Task: estimate the HSE06 hybrid DFT result for La at the Hf position (LaHf) in m-hafnia (charge +2, spin 3/2, about C1 symmetry, nucleus: Hf with 7 O at 2.00 to 2.31 Å, 7.45 Å from the atom with the most spin) (remark: a lower, rearranged state exists; the isotropic part lacks core polarization).
Answer: Hf-177 isotropic HFCC -8.00 MHz and ¹⁷⁷Hf anisotropic hyperfine parameter b (A∥ = a + 2b) 0.40 MHz